Formula & Method & Result \\
\hline
face-centered cubic Pd(111)/CaCu5-type YCo$_{5}$(0001) junction & r2SCAN+rVV10 & work of separation 4.99 J/m²; shortest distance across the interface 2.51 Å; ΔΦ (Pd relative to YCo$_{5}$) 0.73 eV \\
W(110)/fluorite-structured CdF$_{2}$(110) & r2SCAN+rVV10 & interface spacing 1.64 Å \\